First-principles data

chlorine at the coincidence-lattice interface of rhodium (111) with the titanium-terminated (111) face of TiN, one solute atom per 1.00 nm², with TiN strained -0.4% and -0.4% to fit a 16:13 surface-cell match at 13.9° rotation by r²SCAN (remark: not checked against measurements; an idealized interface, with no sites tried inside the TiN; the conductor would break within itself first) => free-surface segregation energy, solute on the TiN fracture surface, referenced to a substitutional site in bulk rhodium (negative if bound) -6.62 eV
F solute atom at a CSL interface of Rh(111) and Ti(0001), solute coverage 1 atom per 1.00 nm², 16:13 coincidence cell, 13.9° rotation, Ti strained 1.6% and 1.6% by r²SCAN (remark: not checked against measurements; an idealized interface, with no sites tried inside the Ti; a lower structure may exist; the conductor would break within itself first) => ΔE_seg^s, bulk Rh substitutional site → Rh fracture surface (negative if segregation is favored) -3.73 eV
W at the coincidence-lattice interface between Rh(111) and Si-terminated 3C-SiC(111), one solute atom per 0.75 nm², with SiC strained 0.7% and 0.7% to fit a 4:3 surface-cell match at 30° rotation by r²SCAN (remark: not checked against measurements; an idealized interface, with no sites tried inside the SiC; the conductor would break within itself first) => ΔE_seg^s, bulk Rh substitutional site → Rh fracture surface (negative if segregation is favored) -0.37 eV
Cu at the Rh(111)/TaN(0001) coincidence interface with Ta-terminated WC-type TaN, one solute atom per 1.00 nm², with TaN strained 1.5% and 1.5% to fit a 16:13 surface-cell match at 13.9° rotation by r²SCAN (remark: not checked against measurements; an idealized interface, with no sites tried inside the TaN; the host has moments that may be an artifact; the conductor would break within itself first) => free-surface segregation energy, solute on the TaN fracture surface, referenced to a substitutional site in bulk rhodium (negative if bound) -0.45 eV